First-principles data

Y3MgRhIr2Zn2 (space group Amm2) by DFT (r2SCAN) -> plasma frequency 3.66 eV, rms Fermi velocity 4.54 ×10⁵ m/s, resistivity times mean free path 18.3 ×10⁻¹⁶ Ω m², lowest plasma frequency 3.35 eV, highest plasma frequency 3.95 eV, resistivity times mean free path along best axis 14.4 ×10⁻¹⁶ Ω m²
Zr2Ni2Sn (space group P42/mnm) by DFT (r2SCAN) -> plasma frequency 2.39 eV, rms Fermi velocity 2.66 ×10⁵ m/s, resistivity times mean free path 25.1 ×10⁻¹⁶ Ω m², lowest plasma frequency 2.17 eV, highest plasma frequency 2.78 eV, resistivity times mean free path along best axis 18.5 ×10⁻¹⁶ Ω m²
cubic AuInNi₄ (space group F4̄3m) by DFT (r2SCAN) -> plasma frequency 5.24 eV, rms Fermi velocity 4.21 ×10⁵ m/s, resistivity times mean free path 8.55 ×10⁻¹⁶ Ω m², spin polarisation of current 32 %
orthorhombic In₃Mg₃Zn (space group Cmmm) by DFT (r2SCAN) -> plasma frequency 6.53 eV, rms Fermi velocity 10.1 ×10⁵ m/s, resistivity times mean free path 12.4 ×10⁻¹⁶ Ω m², lowest plasma frequency 5.89 eV, highest plasma frequency 7.20 eV, resistivity times mean free path along best axis 10.6 ×10⁻¹⁶ Ω m²
monoclinic Cu₂GaSSe₂ (space group Cc) by DFT (r2SCAN) -> plasma frequency 2.65 eV, rms Fermi velocity 3.27 ×10⁵ m/s, resistivity times mean free path 24.9 ×10⁻¹⁶ Ω m², lowest plasma frequency 2.34 eV, highest plasma frequency 2.96 eV, resistivity times mean free path along best axis 19.2 ×10⁻¹⁶ Ω m²
orthorhombic Ni₄Sc₃Si₄ (space group Immm) by DFT (r2SCAN) -> plasma frequency 3.94 eV, rms Fermi velocity 4.18 ×10⁵ m/s, resistivity times mean free path 14.0 ×10⁻¹⁶ Ω m², lowest plasma frequency 2.72 eV, highest plasma frequency 5.27 eV, resistivity times mean free path along best axis 7.85 ×10⁻¹⁶ Ω m²
tetragonal BCo₂SiZr (space group I4mm) by DFT (r2SCAN) -> plasma frequency 4.38 eV, rms Fermi velocity 4.12 ×10⁵ m/s, resistivity times mean free path 12.3 ×10⁻¹⁶ Ω m², lowest plasma frequency 3.65 eV, highest plasma frequency 5.56 eV, resistivity times mean free path along best axis 8.77 ×10⁻¹⁶ Ω m²
orthorhombic Al₇CaCu₅ (space group Imm2) by DFT (r2SCAN) -> plasma frequency 5.14 eV, rms Fermi velocity 7.95 ×10⁵ m/s, resistivity times mean free path 15.3 ×10⁻¹⁶ Ω m², lowest plasma frequency 4.72 eV, highest plasma frequency 5.75 eV, resistivity times mean free path along best axis 12.7 ×10⁻¹⁶ Ω m²
orthorhombic AlAu₆Ba₂Si (space group Immm) by DFT (r2SCAN) -> plasma frequency 4.34 eV, rms Fermi velocity 7.76 ×10⁵ m/s, resistivity times mean free path 21.0 ×10⁻¹⁶ Ω m², lowest plasma frequency 4.28 eV, highest plasma frequency 4.39 eV, resistivity times mean free path along best axis 20.4 ×10⁻¹⁶ Ω m²
tetragonal As₂FeLaNi (space group I4̄m2) by DFT (r2SCAN) -> plasma frequency 2.23 eV, rms Fermi velocity 2.44 ×10⁵ m/s, resistivity times mean free path 25.9 ×10⁻¹⁶ Ω m², lowest plasma frequency 1.96 eV, highest plasma frequency 2.36 eV, resistivity times mean free path along best axis 23.5 ×10⁻¹⁶ Ω m²
monoclinic C₄Mn₁₆Si (space group C2/m) by DFT (r2SCAN) -> plasma frequency 1.11 eV, rms Fermi velocity 1.16 ×10⁵ m/s, resistivity times mean free path 51.6 ×10⁻¹⁶ Ω m², lowest plasma frequency 0.84 eV, highest plasma frequency 1.37 eV, resistivity times mean free path along best axis 36.2 ×10⁻¹⁶ Ω m²
tetragonal AlBaPt₂Zn (space group I4̄m2) by DFT (r2SCAN) -> plasma frequency 5.00 eV, rms Fermi velocity 6.86 ×10⁵ m/s, resistivity times mean free path 14.3 ×10⁻¹⁶ Ω m², lowest plasma frequency 4.61 eV, highest plasma frequency 5.19 eV, resistivity times mean free path along best axis 12.8 ×10⁻¹⁶ Ω m²
Mo2Cr3C2 (space group C2/m) by DFT (r2SCAN) -> plasma frequency 3.52 eV, rms Fermi velocity 2.88 ×10⁵ m/s, resistivity times mean free path 12.3 ×10⁻¹⁶ Ω m², lowest plasma frequency 2.90 eV, highest plasma frequency 3.93 eV, resistivity times mean free path along best axis 10.1 ×10⁻¹⁶ Ω m²
cubic Cu₄NbPt (space group F4̄3m) by DFT (r2SCAN) -> plasma frequency 3.78 eV, rms Fermi velocity 3.29 ×10⁵ m/s, resistivity times mean free path 11.7 ×10⁻¹⁶ Ω m²
tetragonal Ni₂WZn (space group P4/mmm) by DFT (r2SCAN) -> plasma frequency 5.51 eV, rms Fermi velocity 4.74 ×10⁵ m/s, resistivity times mean free path 8.53 ×10⁻¹⁶ Ω m², lowest plasma frequency 4.42 eV, highest plasma frequency 5.98 eV, resistivity times mean free path along best axis 7.52 ×10⁻¹⁶ Ω m²
SrInP (space group Pnma) by r2SCAN+rVV10 -> plasma frequency 1.12 eV, rms Fermi velocity 4.05 ×10⁵ m/s, resistivity times mean free path 174 ×10⁻¹⁶ Ω m², lowest plasma frequency 0.85 eV, highest plasma frequency 1.51 eV, resistivity times mean free path along best axis 109 ×10⁻¹⁶ Ω m²